Calculated properties

## iridium monoboride (IrB) (P63/mmc, hexagonal)
rev-vdW-DF2 results
formation energy: -0.16 eV per atom